Simulation summary

fcc Rh symmetric tilt Σ5 (310)/[001] GB with F solute (most stable site, solute coverage of 1 atom per 0.91 nm²) was studied in r2SCAN meta-GGA, where its shortest F-Rh distance from the solute equals 2.09 Å, its Bader charge of the F solute equals -0.69 e and its Voronoi volume of the F solute equals 12.9 Å³.